Q: What does r2SCAN meta-GGA give for Zn2Ga12Al5 (C2/m)?
A: The number of electrons in occupied 3d states per Zn atom is 9.9, the DOS-weighted average of E − EF over occupied Zn 3d states is -7.83 eV, the number of electrons in occupied 4s states per Ga atom is 1.2, the DOS-weighted average of E − EF over occupied Ga 4s states is -5.68 eV, the number of electrons in occupied 4p states per Ga atom is 2.0 and the DOS-weighted average of E − EF over occupied Ga 4p states is -4.13 eV.

Task: estimate the r2SCAN meta-GGA result for BaThV2O8 (P-3m1).
Answer: number of electrons in occupied 3d states per V atom 2.9, mean energy of the filled vanadium 3d states measured from the valence band edge -2.66 eV, number of electrons in occupied 2p states per O atom 4.8 and mean energy of the filled oxygen 2p states measured from the valence band edge -1.63 eV